DFT results

We ran LDA on Ca<sub>2</sub>N<sub>2</sub>I (space group C2/c, monoclinic) (remark: doubtful: it includes the strain energy of another functional's geometry) and found that its energy of formation is -1.54 eV/atom.
When La<sub>3</sub>Ga<sub>4</sub> (space group Immm, orthorhombic) is calculated with SG4, the energy of formation is -0.67 eV/atom.
We ran SevenNet-0 (machine-learned potential) on Cd4AlGa3Bi4Te4 (space group R3m) and found that its energy of formation is -0.22 eV/atom.
When GeSi7C7Sn (space group R3m) is calculated with HSE06, the energy of formation is 0.11 eV/atom.